DFT results

With hybrid DFT (HSE06), we obtain for Mo2TaVC2 in Cm a cell volume per atom of 12 Å3/atom. Calculations on Sr2PtZn in P4/mmm with DFT-PBEsol yield a cell volume per atom of 26 Å3/atom. With PET-OMat-S (machine-learned potential), we obtain for MgZr3 in P-6m2 a cell volume per atom of 23 Å3/atom. With TM, we obtain for SnGeSi4 in P3m1 (at 4 GPa) a cell volume per atom of 21 Å3/atom.